Computed values

At the HISS+SOC level, As3Ga2In2P in P3m1 shows a volume of 24.5 A^3/atom. At the r²SCAN+SOC level, CW2Zr in P6_3/mmc shows a theoretical energy band gap of 0.00 eV.